DFT results

MgLu2SnO6 (R-3), on the lattice of MgLa2SnO6
functional: r2SCAN
remark: without LO-TO splitting
highest optical phonon frequency at Γ: 630 cm-1

fluorite-type AuIn2
functional: MACE-MPA-0 (machine-learned potential)
remark: without LO-TO splitting
highest optical phonon frequency at Γ: 108 cm-1